When a surface Ta atom (bonded to 5 N, and to Se of the adsorbate; 0.6 Å below the adsorbate-free surface's top heavy atom) beside reacted H2Se (split into HSe (on Ta) and H (on N)) on clean cubic TaN(100) in a distorted geometry (at a coverage of 0.65/nm²) is calculated with r2SCAN on r2SCAN+rVV10 geometries (remark: the thin slab distorts; the surface is metastable, as it has a lower form; other products may be lower), the initial-state Bader charge of Ta (no core hole) is 1.81 e and the Bader charge of Ta with the core hole (hole charge included) is 1.29 e.
We ran r2SCAN on r2SCAN+rVV10 geometries on a Ta atom (in C6H18N3Ta; bonded to 3 N, and to 3 O of the surface) of the adsorbed product of the step O-H* + O-Ta(NMe2)4* → (O)2Ta(NMe2)3* + HNMe2 (earlier: Ta(NMe2)5 binds at O-H and loses NMe2 as HNMe2) on hydroxylated hexagonal La2O3(0001) (10.0 OH/nm²) (at a coverage of 0.83/nm²) (remark: one of several forms of this termination; the surface is metastable, as it has a lower form; the product may have lower forms; a little less sure, as it converged slowly) and found that its Bader charge of Ta with the core hole (hole charge included) is 2.53 e and its number of electrons gained by the adsorbate on core-hole formation from Bader analysis, which overestimates the charge transfer is 0.53.
When substitutional Ta on the Ni site in amorphous Ni50Zr50 (site-averaged) is calculated with r²SCAN (remark: a learned potential made the glass), the Bader charge of Ta is -0.78 e, the Ta Bader volume is 23.3 Å³, the m_Ta is 0 μ_B and the minimum interatomic distance to Ta is 2.55 Å.
We ran r2SCAN on r2SCAN+rVV10 geometries on a surface Ta atom (bonded to 10 Ta, and to Cl of the adsorbate; 0.1 Å above the adsorbate-free surface's top heavy atom; one of 4 alike) beside reacted SiHCl3 (split into ClSi (on Ta), H (on Ta) and 2 × Cl (on Ta)) on adsorbate-free Ta(110) (at a coverage of 0.81/nm²) (remark: other products may be lower) and found that its initial-state Bader charge of Ta (no core hole) is 0.06 e, its Bader charge of Ta with the core hole (hole charge included) is -0.61 e and its peak-to-peak variation of the initial-state tantalum 4f7/2 shift among like atoms is 0.11 eV.